We ran r²SCAN on the (001) face of CaRu2Al2B (P4/mmm, No. 123) and found that its work function Φ is 2.67 eV.